Computed values

| Crystal | Symmetry | System | Theory | Remark | Result |
|---|---|---|---|---|---|
| formation of the GaI⁺/O⁻ ion pair in electron collisions with free GaOI molecules | - | - | B2GP-PLYP-D3(BJ)//ωB97X-D3(BJ) | not checked against measurements | thermodynamic threshold energy at 0 K 10.96 eV |
| Mo | Im-3m | free-standing 1.73 nm thick (100) film, 11 atomic layers | PBEsol + non-self-consistent spin-orbit coupling on rescaled r2SCAN geometries | - | Fermi-level DOS per atom 0.769 states/(eV atom) |
| Hf2PbC MAX phase | - | - | r2SCAN | not checked against measurements | electron-phonon coupling parameter 0.417; transport electron-phonon coupling constant λtr along a 0.448; c-axis transport electron–phonon coupling constant 0.429; logarithmic average phonon frequency ω_log 15.6 meV |
| substitutional Mo on Si sites at the MoSi2(110)/TiN(111) interface (tetragonal MoSi2, Ti-terminated TiN) | - | one antisite atom per 0.71 nm², matched at 4:9 surface cells, rotated by 0.1°, TiN strained by 0.9% and 0.6% | PBEsol | not checked against measurements; an idealized interface, with no sites tried inside the TiN | energy of the solute at its most stable segregation site minus that on a substitutional site in bulk MoSi2 -2.30 eV |